First-principles data

clean 4H-SiC (11-20), O atom (in C2H5O; bonded to C, and to Si of the surface) of reacted EtOH (split into C2H5O (on Si) and H (on C)), coverage 0.93 per nm² by r²SCAN+rVV10 (remark: other products may be lower) -> bond distance R(O–C) 1.42 Å, O–Si bond length to the surface 1.65 Å, height above the topmost non-hydrogen atom of the adsorbate-free surface 1.4 Å
zinc-blende CdTe (F-43m, cubic), Mo_{i} defect by DD-RSH-CAM (remark: a lower state may be missing; spin-orbit coupling matters here, and is left out; less sure for a partly filled d or f shell; a charge may not be stable; this method missed its lab check) -> (3+/2+) triple donor level above the valence band 0.12 eV, (3+/2+) triple donor level below the conduction band 1.84 eV
amorphous InGaZnO4 with a surface OH density of 6.9 nm⁻², band of the bend of OH bonded to Ga (one mode per cell) at the reacting site after the step O-H* + O-AlCl2* → (O)2AlCl* + HCl (earlier: AlCl3 monomer binds at O-H and loses Cl as HCl), 1.2 nm² cell by r²SCAN+rVV10 (remark: not checked against measurements; one small patch, and a learned potential made the glass; other bonds also changed, which the equation doesn't show; the product may have lower forms) -> infrared band strength per cell for out-of-plane polarisation 0.2 km/mol
hydroxylated wurtzite ZnO(0001) (5.6 bridging OH/nm²), surface O atom (bonded to H and 2 Zn; 0.3 Å above the adsorbate-free surface's top heavy atom) beside intact adsorbed PH3, coverage 0.92 per nm² by PBEsol ΔSCF on r²SCAN+rVV10 geometries (remark: its lab check passed, but had no case like this; the slab has an unscreened polarization field; the slab's own field lowers the top's lines by roughly 0.2 eV against the substrate's; a bond of the surface opens) -> O 1s binding energy (referenced to the vacuum level of the adsorbate-free surface, calibrated to one measured line) 534.54 eV, O 1s binding energy shift relative to the substrate peak 1.01 eV
Mo(CH2CHCHCH2)3 adsorbed on Mo(110) precovered with 11.4 H per nm², 1.75 nm² cell by r²SCAN+rVV10//rev-vdW-DF2 (remark: the same calculation in rev-vdW-DF2 missed its lab check on clean surfaces; an adsorbed state may be short-lived) -> adsorption energy difference from the bare surface (positive if weaker) 3.67 eV
gas-phase dissociative ionization e⁻ + NbCl5(NCMe) → NbCl4(NCMe)⁺ + Cl + 2 e⁻, NCMe: acetonitrile by ωB97M-V//ωB97X-D3(BJ) (remark: not checked against measurements) -> minimum energy thermochemically required for the reaction at 0 K 9.91 eV
amorphous Ga-Zn oxide (Ga:Zn = 1:1), Zn atom (bonded to 4 O and 1 H; to 4 O without the defect; 1.79 Å from the defect) at interstitial H (charge -1; as H on metal; nearest metals Zn at 1.6 Å, Zn at 1.8 Å, Ga at 3.1 Å, Ga at 3.1 Å and Zn at 3.3 Å) by r²SCAN (remark: such values missed their lab check; a learned potential made the glass; usually not the lowest form at this charge) -> zinc-67 quadrupolar coupling C_Q 4.7 MHz, asymmetry ηQ of the quadrupole coupling tensor 0.60
bare (111)-oriented silver surface, ordered monolayer of the phosphonic acid C12H11O3P (R-PO(OH)2 → RPO3H* + ½ H2, R = biphenyl-4-yl), 4.63 molecules per nm², 2 per cell by rev-vdW-DF2 (remark: not checked against measurements) -> per-molecule reaction energy ΔEr (from the uncoated surface and gaseous reactant, ΔEr < 0 favorable) -1.74 eV, reaction energy per unit area relative to the uncoated surface and gas-phase molecules (negative = favorable) -8.0 eV/nm², work function of the unfunctionalized surface 4.78 eV
WS2 (tungsten sulfide), PKA on the W sublattice, 2H polytype, bonded to 6 S, 150-atom cell at 0 K, at r2SCAN+rVV10's lattice, kicked along [1 -0.71 -0.29 -0.73], 24° from pointing at a bonded neighbour, on a line that passes 1.0 Å from the S atom 2.2 Å ahead, one trajectory after a recoil of 18.8 eV by RPBE on r²SCAN geometries (remark: not checked against measurements) -> max. PE over trajectory frames (perfect lattice taken as zero) 15.45 eV
amorphous In-Ga-Zn oxide (In:Ga:Zn = 1:1:2), Ga atom (neighbours O at 1.79, 1.85, 1.86 and 1.90 Å; nearest metal In at 2.99 Å; 2.53 Å from the defect) at interstitial H (charge +1; as a hydroxyl; nearest metals Ga at 2.5 Å, In at 2.7 Å, Zn at 2.7 Å, Zn at 2.7 Å and Zn at 2.9 Å) by HSE06 on r²SCAN geometries (remark: such values missed their lab check; a learned potential made the glass) -> C_Q (e²qQ/h) of ⁷¹Ga -25.8 MHz, asymmetry ηQ of the quadrupole coupling tensor 0.61
CO loss from adsorbed Ir(hfac)(CO)2, Ir(hfac)(CO)2* → Ir(hfac)(CO)* + CO*, on Ir(111) at an Si precoverage of 7.4 nm⁻², 1.61 nm² cell, hfac: hexafluoroacetylacetonate by r²SCAN+rVV10//rev-vdW-DF2 (remark: the same calculation in rev-vdW-DF2 missed its lab check on clean surfaces' barriers; the surface itself rearranges; the barrier may be too high, as the path starts above the reactants' lowest state) -> activation barrier relative to the adsorbed reactant 1.86 eV
a free-standing (111) film of 5 cation layers cut from non-polar orthorhombic (Pbcn) Hf0.5Zr0.5O2, indexed on a 4.9 × 5.7 × 5.2 Å cell, Hf and Zr in alternate planes, with 2 H2O taken up on each face per 48 Å² cell by one-shot HSE06 on r²SCAN+rVV10 orbitals and geometries (remark: not checked against measurements; it may have no barrier to the lower form; only metastable) -> relative energy ΔE taking the bulk m-phase (P21/c) and isolated H2O at 0 K as zero 154.1 meV per cation
BN (F-43m, cubic), Be_{B}–H_{i}, charge 0, atom: Be with 1 H at 1.40 Å and 3 N at 1.56 to 1.63 Å, part of the defect by r²SCAN ΔSCF (remark: such values missed their lab check, which had only other elements; functionals differ on Be's initial-state shifts) -> Be 1s initial-state CLS vs. Be_B (q = -1) 2.00 eV, core-hole screening contribution to the Be 1s binding-energy shift with respect to substitutional Be_B with charge -1 0.02 eV
Ti2AlN (titanium aluminum nitride) (P63/mmc, hexagonal), interstitial oxygen diffusion by r²SCAN (remark: not checked against measurements) -> 3D migration energy barrier Em without zero-point correction 5.60 eV, migration energy for three-dimensional diffusion including zero-point energy 5.59 eV
amorphous In-Ga-Zn oxide (In:Ga:Zn = 2:1:2), O atom (bonded to 1 In and 2 Ga; to 2 In and 2 Ga without the defect; 3.69 Å from the defect) at interstitial H (charge -1; as H on metal; nearest metals In at 1.8 Å, In at 2.2 Å, Ga at 2.7 Å, Zn at 2.8 Å and Ga at 2.9 Å) by HSE06 on r²SCAN geometries (remark: such values missed their lab check; a learned potential made the glass; usually not the lowest form at this charge) -> nuclear quadrupole coupling constant C_Q of ¹⁷O 5.52 MHz
a Ge vacancy near the interface of GeO2 on Ge(001), 0.1 Å into the amorphous GeO2 from interface 2, at a site bonded to 1 Ge + 3 O, Fermi level at the VBM of Ge, against Ge by r²SCAN (remark: one site in one model; includes a wider rearrangement of the stack; not converged with the cell's size; not checked against measurements) -> defect formation energy E_f for q = +2 1.66 eV
N_O with added F near the a-SiO2/a-InGaZnO4 interface, 6.5 Å into the amorphous InGaZnO4 from interface 1 by HSE (remark: one site in one model; includes a wider rearrangement of the stack; a lower state of another sort isn't counted; an unsure charge correction; not checked against measurements) -> F dissociation energy to interstitial F 5.1 Å into a-InGaZnO4, EF at mid-gap of a-InGaZnO4 0.87 eV
amorphous In-Ga-Zn oxide (In:Ga:Zn = 1:4:1), O atom (bonded to 3 Ga and 1 Zn; 3.58 Å from the defect) at interstitial H (charge +1; as a hydroxyl; nearest metals Zn at 2.5 Å, Ga at 2.5 Å, Ga at 2.6 Å, Zn at 2.6 Å and Ga at 2.7 Å) by r²SCAN (remark: such values missed their lab check; a learned potential made the glass) -> nuclear quadrupole coupling constant C_Q of ¹⁷O -2.57 MHz, asymmetry ηQ of the quadrupole coupling tensor 0.88
rhombohedral BaTiO3, S_{O} defect by r²SCAN with HSE06 band edges (remark: a further charge may be stable) -> most positive stable charge 4 e, lowest stable defect charge state 0.00 e
(101)-oriented α-cristobalite SiO2 with a single-silanol surface concentration of 4.9 × 10¹⁴ cm⁻², C atom (bonded to 3 H and C; one of 6 alike) of intact adsorbed Al(NEt2)3, coverage 0.61 per nm² by PBEsol ΔSCF on r²SCAN+rVV10 geometries (remark: not checked against measurements; at best metastable, as a reacted form is lower) -> core-level C 1s binding-energy shift (relative to C bonded to 3 H and C in gaseous Al(NEt2)3) -0.24 eV
SiO2 on Si0.75Ge0.25(001) strained to Si, O atom (bonded to 2 Si at 1.59 to 1.70 Å with an angle of 161°; 2.4 Å from the defect's centre; 0.4 Å into the Si0.75Ge0.25 from the interface) at a Ge vacancy (charge 0; 2.1 Å into the Si0.75Ge0.25 from the interface) in a stack by r²SCAN ΔSCF on HSE06 geometries (remark: atoms' shifts narrowly missed their lab check; one small model of the interface; the alloy is an ordered stand-in) -> O 1s core-level shift relative to the same atom in the defect-free structure -0.82 eV
bare (110)-oriented RuAl surface, recoil ejection of Ru from the surface, kick along the outward normal to the Ru atom, which has 4 Ru-Ru and 6 Ru-Al bonds to the surface and is outermost, 1.00 nm² cell at 0 K, one trajectory after a recoil of 7.863 eV by r²SCAN molecular dynamics -> height of the Ru atom above its initial position at 14.7 fs 0.56 Å, height of the Ru atom above its initial position at 27.36 fs 1.00 Å, height of the Ru atom above its initial position at 44.26 fs 1.54 Å, height of the Ru atom above its initial position at 63.91 fs 2.07 Å, height of the Ru atom above its initial position at 83 fs 2.50 Å, height of the Ru atom above its initial position at 114.17 fs 3.05 Å
monoclinic ZrO2 (P21/c), Ga on Zr's site next to N on O's site, charge +1, spin 1/2, on the O site with 3 Zr at a mean 2.09 Å, about C1 symmetry, nucleus: O with 3 Zr at 2.11 to 2.22 Å, 2.73 Å from the atom with the most spin by HSE (remark: this charge is never the stable one) -> ¹⁷O A-tensor eigenvalue of smallest magnitude -1.61 MHz, intermediate-magnitude principal value of the ¹⁷O hyperfine tensor -1.92 MHz, ¹⁷O A-tensor eigenvalue of largest magnitude -13.0 MHz, core-polarization contribution to the ¹⁷O isotropic hyperfine coupling constant 2.80 MHz
the gas-phase protolysis VOCl3 + (CH3)2NNH2 → VO(CH3N(CH3)NH)Cl2 + HCl by transition-state theory with Eckart tunneling on r²SCAN-D4//ωB97X-D3(BJ) (remark: the same calculation in ωB97M-V missed its lab check on rates; overstated, as the saddle lies below the reactants) -> log₁₀ of the rate coefficient in cm³ molecule⁻¹ s⁻¹ at 100 °C in the high-pressure limit -13.7, log₁₀ of the rate coefficient in cm³ molecule⁻¹ s⁻¹ at 200 °C in the high-pressure limit -14.1, log₁₀ of the rate coefficient in cm³ molecule⁻¹ s⁻¹ at 300 °C in the high-pressure limit -14.4, log₁₀ of the rate coefficient in cm³ molecule⁻¹ s⁻¹ at 400 °C in the high-pressure limit -14.5
WC (tungsten carbide) (P-6m2, hexagonal), WC-type structure, in shear on (11-22) along [-1-123], other stresses relaxed by RPBE -> true shear stress at a shear strain of 21% 63.8 GPa, true shear stress at a shear strain of 24.5% 69.5 GPa, true shear stress at a shear strain of 28% 71.5 GPa, true shear stress at a shear strain of 31.5% 70.0 GPa
hydroxyl-terminated α-Al2O3(0001) at a bridging OH coverage of 15.3 nm⁻², C atom (bonded to 3 H and N; one of 2 alike) of intact adsorbed AlH3(NEtMe2), coverage 0.73 per nm² by r²SCAN ΔSCF on r²SCAN+rVV10 geometries (remark: not checked against measurements) -> core-level C 1s binding-energy shift (relative to C bonded to 3 H and N in gaseous AlH3(NEtMe2)) -1.24 eV, initial-state part of the C 1s shift (relative to C bonded to 3 H and N in gaseous AlH3(NEtMe2)) -0.58 eV, final-state (screening) part of the C 1s shift (relative to C bonded to 3 H and N in gaseous AlH3(NEtMe2)) -0.66 eV
(0001) surface of β-Si3N4 with NH2 and NH coverages of 6.0 and 6.0 nm⁻², C atom (in a molecule with no bond to the surface; bonded to O and 2 C; one of 2 alike) of intact adsorbed 2,2,6,6-tetramethyl-3,5-heptanedione (enol), coverage 0.67 per nm² by PBEsol ΔSCF on r²SCAN+rVV10 geometries (remark: its lab check passed, but had no case like this; less sure, as electrons probably drifted into a level that the hole pulls down) -> C 1s binding energy (referenced to the vacuum level of the adsorbate-free surface, calibrated to one measured line) 291.53 eV
CH3CH(CH2)NC(CH2)NCH(CH3)CH3(ads) → CH3CH(CH3)NC(CH2)NCH(CH2)CH2(ads) + H(ads) on NiSi(010) (Ni/Si termination, b < a < c) by harmonic transition-state theory on rev-vdW-DF2 (remark: this method missed its lab check on barriers) -> log10 of the reverse rate constant in s⁻¹ at 300 °C, per site at unit coverages 7.6
Ni-Al compound Ni2Al3 (P-3m1, trigonal), freestanding 0.4 nm (11-20) film, 2 atomic layers, 300 K, current along [1-100] by r²SCAN (remark: not checked against measurements) -> Sharvin conductance per width GSh/W at a Fermi-level offset of -0.2 eV 6.52 G₀/nm, Sharvin conductance per width GSh/W at a Fermi-level offset of -0.1 eV 6.54 G₀/nm, Sharvin conductance per width GSh/W at a Fermi-level offset of +0.1 eV 5.13 G₀/nm, Sharvin conductance per width GSh/W at a Fermi-level offset of +0.2 eV 4.69 G₀/nm
cubic Y2O3 (Ia-3), Al on Y's site, charge -1, spin 1/2, on the Y site with 6 O at a mean 2.28 Å, about C1 symmetry, nucleus: Al with 4 O at 1.85 to 1.89 Å, part of the defect, 3.64 Å from the atom with the most spin by r²SCAN on HSE06 geometries -> aluminum-27 nuclear quadrupole coupling eQV_zz/h -4.34 MHz, net spin within the atom's Voronoi cell 0.004 electrons
gaseous WCl5(NCMe), name: (acetonitrile)pentachlorotungsten by G0W0@ωB97X-D3(BJ)//ωB97X-D3(BJ) (remark: not checked against measurements) -> binding energy of the occupied level numbered 19 from the HOMO, degenerate sets counted once 24.5 eV, binding energy of the occupied level numbered 20 from the HOMO, degenerate sets counted once 25.6 eV, binding energy of the occupied level numbered 21 from the HOMO, degenerate sets counted once 25.9 eV, binding energy of the occupied level numbered 22 from the HOMO, degenerate sets counted once 30.7 eV
SiH2I2* dissociation to SiH2I* + I* on the (10-12) face of Si-terminated NbSi2 carrying 7.8 CH3O per nm², 1.53 nm² cell by RPBE//rev-vdW-DF2 (remark: not checked against measurements; the surface itself rearranges; it may split as it lands; the layer rearranges into a higher form than its reference, and a lower one may exist; an adsorbed state may be short-lived) -> energy of reaction with all species adsorbed separately 2.25 eV